## F1 Mn1 O1 (space group No. 166)
r²SCAN+U shifted to the HSE06 gap results
calculated onset energy in excess of the band gap E_g: 0.00 eV
lowest photon energy with direct absorption coefficient α_dir ≥ 10 μm⁻¹: 2.38 eV
α_direct at λ = 589 nm: 0.00 per μm
photovoltaic efficiency limit of a 0.5 μm film from direct optical transitions: 16.1 %

## As4 Ge1 Zn2 (space group No. 62)
r²SCAN shifted to the HSE06 gap results
calculated onset energy in excess of the band gap E_g: 0.40 eV
lowest photon energy with direct absorption coefficient α_dir ≥ 10 μm⁻¹: 2.00 eV
α_direct at λ = 589 nm: 12 per μm
photovoltaic efficiency limit of a 0.5 μm film from direct optical transitions: 20.9 %

## Hf1 Ni4 Sb4 Ti2 (space group No. 121)
r²SCAN shifted to the HSE06 gap results
calculated onset energy in excess of the band gap E_g: 0.57 eV
lowest photon energy with direct absorption coefficient α_dir ≥ 10 μm⁻¹: 1.69 eV
α_direct at λ = 589 nm: 57 per μm
photovoltaic efficiency limit of a 0.5 μm film from direct optical transitions: 16.8 %

## La1 Nd2 O4 Pr1 Se3 (space group No. 38)
r²SCAN shifted to the HSE06 gap results
remark: 4f levels left out
calculated onset energy in excess of the band gap E_g: 0.15 eV
lowest photon energy with direct absorption coefficient α_dir ≥ 10 μm⁻¹: 2.41 eV
α_direct at λ = 589 nm: 0.00 per μm
photovoltaic efficiency limit of a 0.5 μm film from direct optical transitions: 15.1 %

## Pa1 Rb1 Se4 Tl2 (space group No. 10)
r²SCAN shifted to the HSE06 gap with spin–orbit coupling results
calculated onset energy in excess of the band gap E_g: 0.75 eV
lowest photon energy with direct absorption coefficient α_dir ≥ 10 μm⁻¹: 2.59 eV
α_direct at λ = 589 nm: 3.3 per μm
photovoltaic efficiency limit of a 0.5 μm film from direct optical transitions: 14.4 %

## Fe1 Ge1 K2 Te4 (space group No. 121)
r²SCAN+rVV10 shifted to the HSE06 gap results
calculated onset energy in excess of the band gap E_g: 0.49 eV
lowest photon energy with direct absorption coefficient α_dir ≥ 10 μm⁻¹: 1.50 eV
α_direct at λ = 589 nm: 7.6 per μm
photovoltaic efficiency limit of a 0.5 μm film from direct optical transitions: 18.7 %

## C12H18Fe3N4O18 (space group P-1)
r²SCAN+U+rVV10 shifted to the HSE06 gap results
calculated onset energy in excess of the band gap E_g: 0.01 eV
lowest photon energy with direct absorption coefficient α_dir ≥ 10 μm⁻¹: 1.86 eV
α_direct at λ = 589 nm: 1.6 per μm
photovoltaic efficiency limit of a 0.5 μm film from direct optical transitions: 22.3 %

## Ca4BiSbO (space group I4mm)
r²SCAN shifted to the HSE06 gap with spin–orbit coupling results
calculated onset energy in excess of the band gap E_g: 0.30 eV
lowest photon energy with direct absorption coefficient α_dir ≥ 10 μm⁻¹: 2.15 eV
α_direct at λ = 589 nm: 9.3 per μm
photovoltaic efficiency limit of a 0.5 μm film from direct optical transitions: 23.0 %

## Hg1 O2 (space group No. 12)
r²SCAN+rVV10 shifted to the HSE06 gap results
calculated onset energy in excess of the band gap E_g: 0.92 eV
lowest photon energy with direct absorption coefficient α_dir ≥ 10 μm⁻¹: 3.20 eV
α_direct at λ = 589 nm: 0.00 per μm
photovoltaic efficiency limit of a 0.5 μm film from direct optical transitions: 4.4 %

## Hf1 La2 N2 Te2 (space group No. 139)
r²SCAN shifted to the HSE06 gap results
calculated onset energy in excess of the band gap E_g: 0.44 eV
lowest photon energy with direct absorption coefficient α_dir ≥ 10 μm⁻¹: 2.23 eV
α_direct at λ = 589 nm: 7.8 per μm
photovoltaic efficiency limit of a 0.5 μm film from direct optical transitions: 23.4 %

## K2Tl3NpS6 (space group C2/m)
r²SCAN shifted to the HSE06 gap with spin–orbit coupling results
calculated onset energy in excess of the band gap E_g: 0.07 eV
lowest photon energy with direct absorption coefficient α_dir ≥ 10 μm⁻¹: 1.80 eV
α_direct at λ = 589 nm: 10 per μm
photovoltaic efficiency limit of a 0.5 μm film from direct optical transitions: 29.0 %

## H4 Pb1 Se1 (space group No. 63)
r²SCAN shifted to the HSE06 gap with spin–orbit coupling results
calculated onset energy in excess of the band gap E_g: 0.12 eV
lowest photon energy with direct absorption coefficient α_dir ≥ 10 μm⁻¹: 2.35 eV
α_direct at λ = 589 nm: 0.00 per μm
photovoltaic efficiency limit of a 0.5 μm film from direct optical transitions: 15.8 %

## Ra2NbF8 (space group Cm)
r²SCAN shifted to the HSE06 gap results
calculated onset energy in excess of the band gap E_g: 1.43 eV
lowest photon energy with direct absorption coefficient α_dir ≥ 10 μm⁻¹: 3.80 eV
α_direct at λ = 589 nm: 0.00 per μm
photovoltaic efficiency limit of a 0.5 μm film from direct optical transitions: 0.5 %

## Ni1 Np3 O12 Tl2 (space group No. 12)
r²SCAN shifted to the HSE06 gap results
calculated onset energy in excess of the band gap E_g: 0.10 eV
lowest photon energy with direct absorption coefficient α_dir ≥ 10 μm⁻¹: 3.81 eV
α_direct at λ = 589 nm: 0.00 per μm
photovoltaic efficiency limit of a 0.5 μm film from direct optical transitions: 4.8 %

## Bi24O33(AsO4)2 (space group P222)
r²SCAN shifted to the HSE06 gap with spin–orbit coupling results
calculated onset energy in excess of the band gap E_g: 0.34 eV
lowest photon energy with direct absorption coefficient α_dir ≥ 10 μm⁻¹: 3.75 eV
α_direct at λ = 589 nm: 0.00 per μm
photovoltaic efficiency limit of a 0.5 μm film from direct optical transitions: 7.1 %

## Rb2 Sc2 Se6 U1 (space group No. 12)
r²SCAN+rVV10 shifted to the HSE06 gap results
calculated onset energy in excess of the band gap E_g: 0.08 eV
lowest photon energy with direct absorption coefficient α_dir ≥ 10 μm⁻¹: 3.52 eV
α_direct at λ = 589 nm: 0.00 per μm
photovoltaic efficiency limit of a 0.5 μm film from direct optical transitions: 9.1 %

## C6H4N10S2Zn (space group C2/c)
r²SCAN+rVV10 shifted to the HSE06 gap results
calculated onset energy in excess of the band gap E_g: 0.22 eV
lowest photon energy with direct absorption coefficient α_dir ≥ 10 μm⁻¹: 2.77 eV
α_direct at λ = 589 nm: 0.00 per μm
photovoltaic efficiency limit of a 0.5 μm film from direct optical transitions: 7.1 %

## Cr1 In1 Se3 (space group No. 36)
r²SCAN+rVV10 shifted to the HSE06 gap results
calculated onset energy in excess of the band gap E_g: 0.39 eV
lowest photon energy with direct absorption coefficient α_dir ≥ 10 μm⁻¹: 2.10 eV
α_direct at λ = 589 nm: 11 per μm
photovoltaic efficiency limit of a 0.5 μm film from direct optical transitions: 21.0 %

## Ag1 In1 Te2 (space group No. 115)
r²SCAN+rVV10 shifted to the HSE06 gap results
calculated onset energy in excess of the band gap E_g: 0.05 eV
lowest photon energy with direct absorption coefficient α_dir ≥ 10 μm⁻¹: 1.86 eV
α_direct at λ = 589 nm: 17 per μm
photovoltaic efficiency limit of a 0.5 μm film from direct optical transitions: 21.9 %

## BiScMoO6 (space group P-31c)
r²SCAN shifted to the HSE06 gap results
calculated onset energy in excess of the band gap E_g: 0.68 eV
lowest photon energy with direct absorption coefficient α_dir ≥ 10 μm⁻¹: 2.95 eV
α_direct at λ = 589 nm: 0.00 per μm
photovoltaic efficiency limit of a 0.5 μm film from direct optical transitions: 9.9 %

## Sb1 Se2 (space group No. 12)
r²SCAN+rVV10 shifted to the HSE06 gap results
calculated onset energy in excess of the band gap E_g: 0.11 eV
lowest photon energy with direct absorption coefficient α_dir ≥ 10 μm⁻¹: 1.79 eV
α_direct at λ = 589 nm: 25 per μm
photovoltaic efficiency limit of a 0.5 μm film from direct optical transitions: 28.9 %

## Ba1 H3 Na1 Ni1 (space group No. 194)
r²SCAN shifted to the HSE06 gap results
calculated onset energy in excess of the band gap E_g: 0.45 eV
lowest photon energy with direct absorption coefficient α_dir ≥ 10 μm⁻¹: 2.65 eV
α_direct at λ = 589 nm: 0.00 per μm
photovoltaic efficiency limit of a 0.5 μm film from direct optical transitions: 10.1 %

## Hf3 S8 Sr2 (space group No. 12)
r²SCAN+rVV10 shifted to the HSE06 gap results
calculated onset energy in excess of the band gap E_g: 0.19 eV
lowest photon energy with direct absorption coefficient α_dir ≥ 10 μm⁻¹: 3.36 eV
α_direct at λ = 589 nm: 0.00 per μm
photovoltaic efficiency limit of a 0.5 μm film from direct optical transitions: 7.3 %

## Co4 Mg1 O28 P8 (space group No. 1)
r²SCAN+U shifted to the HSE06 gap results
calculated onset energy in excess of the band gap E_g: 0.08 eV
lowest photon energy with direct absorption coefficient α_dir ≥ 10 μm⁻¹: 0.59 eV
α_direct at λ = 589 nm: 9.0 per μm
photovoltaic efficiency limit of a 0.5 μm film from direct optical transitions: 13.7 %